Calculated properties

compound; space group; case; theory; remark; substitution energy E_sub [eV]
NiAg₁₁Sn₄; #25; Bi_Sn defect (site 1 of 4), 1/8 substitution; r²SCAN+SOC; doubtful: it includes the strain energy of another functional's geometry; 0.35